Calculated properties

- amorphous InGaZnO4 (cooled at 270 K/ps), Ga atom (bonded to 4 O at 1.80 to 1.89 Å) (the lower in coupling of 2 such), defect-free, quenched sample 8: LAK on r2SCAN geometries (remark: such values missed their lab check; a learned potential made the glass) ⁷¹Ga QCC (C_Q) -20.1 MHz